{"compound": "Cd7Sn", "space_group": "Fm-3m", "method": "PBEsol", "D(E) averaged from about 0.2 eV below to about 0.2 eV above EF [states/eV per atom]": 0.347}
{"compound": "Al₅PAsSb₃", "space_group": "R3m, rhombohedral", "method": "PET-OMat-S (machine-learned potential)", "formation energy per atom [eV atom⁻¹]": -0.25}
{"compound": "Ta4WMo", "space_group": "P4/mmm", "method": "PET-MAD-S 1.6 (machine-learned potential)", "average volume per atom [Å³ per atom]": 17.3}
{"compound": "Ag₂CdSnS₂Se₂", "space_group": "Fmm2, orthorhombic", "method": "LAK", "hole effective mass (harmonic mean over directions) [m₀]": 0.327}
{"compound": "AlPdGa", "space_group": "P-6m2", "method": "HSE06", "remark": "without LO-TO splitting", "maximum zone-center phonon frequency (no LO-TO splitting) [1/cm]": 225}
{"compound": "Ta₄GaC₂P", "space_group": "P-6m2, hexagonal", "method": "HSE06", "calculated bandgap energy [eV]": 0.00}
{"compound": "YIn₂Ga₂N₅", "space_group": "Imm2, orthorhombic", "method": "HSE06", "electron effective mass [m₀]": 0.16}
{"compound": "Nb₂Mo₂SSe₇", "space_group": "P3m1, trigonal", "method": "rMS-RPBEl", "remark": "doubtful: it includes the strain energy of another functional's geometry", "formation energy per atom [eV atom⁻¹]": -0.68}
{"compound": "Rb₄HCl₂Br", "space_group": "P2/m, monoclinic", "method": "r2SCAN", "lowest ω_opt(Γ) (< 0 if imaginary) [1/cm]": 36.20}
{"compound": "MoSi2C3", "space_group": "P63mc", "method": "PBEsol", "formation energy per atom [eV atom⁻¹]": 0.10}
{"compound": "ordered MoSe₁.₅Te₀.₅", "space_group": "P-6m2, hexagonal", "method": "r2SCAN+D3(BJ)", "B0 [GPa]": 49}
{"compound": "Sr₃CaRh₆Mg₂", "space_group": "R3m, rhombohedral", "method": "PBEsol", "polycrystalline shear wave velocity [km/s]": 2.063, "Debye temperature from elastic constants [K]": 258.1}
{"compound": "AuIn₄AlTe₈", "space_group": "P-42m, tetragonal", "method": "HISS", "calculated smallest valence-to-conduction band gap at the same k-point [eV]": 1.291}
{"compound": "Rh₇Ga", "space_group": "Fm-3m, cubic", "method": "PBEsol", "Voigt–Reuss–Hill shear modulus [GPa]": 140.4, "polycrystalline Young's modulus (Hill) [GPa]": 359.7, "C11 [GPa]": 403.0, "C12 [GPa]": 208.9, "C44 [GPa]": 179.8, "VRH Poisson's ratio": 0.281}
{"compound": "Ca4N2ClI", "space_group": "P-6m2", "system": "at 8 GPa", "method": "HSE06", "calculated bandgap energy [eV]": 3.22}
{"compound": "Cs₂KRbAu₂P₂", "space_group": "Pm, monoclinic", "method": "SevenNet-l3i5 (machine-learned potential)", "formation energy per atom [eV atom⁻¹]": -0.47}
{"compound": "CsRbK2Au2Sb2", "space_group": "Pm", "system": "-1.5% biaxial strain in the (001) plane", "method": "HSE06", "calculated smallest valence-to-conduction band gap at the same k-point [eV]": 1.577}
{"compound": "TiNiSi", "space_group": "P6₃mc, hexagonal", "method": "AM05", "remark": "doubtful: it includes the strain energy of another functional's geometry", "formation energy per atom [eV atom⁻¹]": -0.88}
{"compound": "WFe₃", "space_group": "Pm-3m, cubic", "method": "PBEsol+DMFT", "max. long-lived d moment (PM state) [Bohr magnetons]": 0.634, "maximum equal-time d-shell moment [Bohr magnetons]": 1.891, "m*/m_band": 1.879}
{"compound": "SnTiO₃", "space_group": "P2₁/m, monoclinic", "method": "PBEsol", "hole effective mass (harmonic mean over directions) [m₀]": 1.200, "Voigt–Reuss–Hill shear modulus [GPa]": 28.37, "polycrystalline Young's modulus (Hill) [GPa]": 70.55, "VRH Poisson's ratio": 0.243, "isotropic aggregate VP [km/s]": 4.072}
{"compound": "LiCoBr₄", "space_group": "I-4, tetragonal", "method": "LDA", "D(E) averaged from about 0.4 eV below to about 0.4 eV above EF [states/eV per atom]": 0.577, "largest atomic spin magnetic moment [Bohr magnetons]": 2.410}
{"compound": "thortveitite-type scandium pyrogermanate", "space_group": "C2/m, monoclinic", "system": "+0.75% (100) biaxial strain", "method": "HSE06", "lowest ω_opt(Γ) (< 0 if imaginary) [1/cm]": 44.58}
{"compound": "Zr₂AgAuZn₂", "space_group": "P-6m2, hexagonal", "method": "r2SCAN", "cell length a [Å]": 4.551, "length of lattice vector c [Å]": 5.922, "ρ_calc [g/cm3]": 9.663, "avg. NN distance rNN [Å]": 2.727, "shortest Ag–neighbor distance in the first coordination shell [Å]": 2.627, "maximum first-shell Ag–neighbour separation r_max [Å]": 3.024}
{"compound": "YNiSi", "space_group": "P6₃/mmc, hexagonal", "method": "PET-OMat-S (machine-learned potential)", "B0 [GPa]": 100}